Computed values

Task: estimate the WC result for tetragonal BaSr2Lu2O6 (space group I4/mmm, #139).
Answer: electron band mass 1.08 m0